* Na₃LiCrO₄ (space group P-1, #2): PBE+U net magnetic moment μ 0.22 Bohr magnetons per atom
* InVS₂Se₂ (space group Cm, #8), +2.25% uniaxial deformation along [001], cell otherwise fixed: PBE+D3(BJ) calculated energy band gap 0.00 eV
* CoNi2Cu2 (space group R3m), -1.5% biaxial strain in the (0001) plane: MACE-MPA-0 (machine-learned potential) mean atomic volume 11.0 Å³ per atom
* SnC (space group P6₃mc, #186), -0.8% uniaxial strain parallel to [1-100]: HSE06@PBE calculated energy band gap 1.68 eV
* Sr2TiPbO6 (space group P4/mmm): GGA-PBE mean atomic volume 14.0 Å³ per atom
* Co₂PdNi (space group P-6m2, #187): MACE-MPA-0 (machine-learned potential) G_VRH 93.97 GPa, Hill Young's modulus E_H 244.4 GPa, second-order elastic constant C11 338.5 GPa, second-order elastic constant C12 161.6 GPa, second-order elastic constant C13 116.7 GPa, second-order elastic constant C33 371.7 GPa
* RuNi2Ge6 (space group P-3m1): GGA-PBE (remark: doubtful) average DOS within approximately ±0.2 eV of the Fermi level 0.434 states/eV per atom
* L12 Fe₃Ge, -0.5% uniaxial strain parallel to [110]: PET-OMat-S (machine-learned potential) E_strained − E_unstrained 0.173 meV per atom, σ (uniaxial, tension positive) -0.941 GPa